At the r²SCAN level, Mo4Si3V (I4/mcm) shows a ΔH_f of -0.48 eV atom⁻¹. At the r²SCAN+rVV10 level, C12H4Cl4O2 (P-1) shows a ΔH_f of -0.12 eV atom⁻¹. According to r²SCAN, Ag3S6SnY2 (C2/m) has a ΔH_f of -1.11 eV atom⁻¹. According to r²SCAN+U, YbMn4Cm3O12 (Pm) has a ΔH_f of -2.87 eV atom⁻¹. At the r²SCAN level, Nd2O3 (Ia-3) shows a ΔH_f of -3.62 eV atom⁻¹. As measured, Nd2O3 (A-type hexagonal, P-3m1) has a formation enthalpy of -1810 kJ/mol (298 K). According to r²SCAN, N6Np2Ra3 (I4/mmm) has a ΔH_f of -0.99 eV atom⁻¹. According to r²SCAN+U, B2Ni5O10Zr (Pmc2_1) has a ΔH_f of -2.02 eV atom⁻¹. According to r²SCAN+rVV10, K3NdS6Tb2 (C2/m) has a ΔH_f of -2.18 eV atom⁻¹. According to r²SCAN+U, Mn3O5 (P-1) has a ΔH_f of -1.91 eV atom⁻¹. At the r²SCAN level, AgBi2CuMg2 (Pm) shows a ΔH_f of -0.14 eV atom⁻¹. According to r²SCAN, Ba4Ir3O12Sc (R-3m) has a ΔH_f of -2.25 eV atom⁻¹. At the r²SCAN+rVV10 level, Nb2Se8TaW (Imm2) shows a ΔH_f of -0.88 eV atom⁻¹. At the r²SCAN level, Ir2RuSc4 (R-3m) shows a ΔH_f of -0.84 eV atom⁻¹. According to r²SCAN, K3Ba2AmO6 (C2/m) has a ΔH_f of -2.37 eV atom⁻¹. According to r²SCAN+rVV10, Rb2BaCdBi2 (Pmc21) has a ΔH_f of -0.69 eV atom⁻¹. According to r²SCAN+U, F6K4Ni (R-3c) has a ΔH_f of -2.82 eV atom⁻¹. According to r²SCAN, GeRh5Sc2 (Pbam) has a ΔH_f of -0.85 eV atom⁻¹. At the r²SCAN level, Ru6TaTi5 (Immm) shows a ΔH_f of -0.78 eV atom⁻¹. According to r²SCAN, Cr2Se3 (P-1) has a ΔH_f of -0.82 eV atom⁻¹. Experiment gives Cr2Se3 (γ) a formation enthalpy of -246.7 kJ/mol (298 K). According to r²SCAN, Al2LaPt3 (P6/mmm) has a ΔH_f of -1.19 eV atom⁻¹. According to r²SCAN, CuFe5Rh6 (Cmmm) has a ΔH_f of -0.23 eV atom⁻¹. According to r²SCAN+rVV10, AlBaOSr2 (P4/mmm) has a ΔH_f of -1.27 eV atom⁻¹. At the r²SCAN level, AuLaSn (P-6m2) shows a ΔH_f of -0.91 eV atom⁻¹. At the r²SCAN+U level, CdCl5Ni (C2/c) shows a ΔH_f of -0.88 eV atom⁻¹.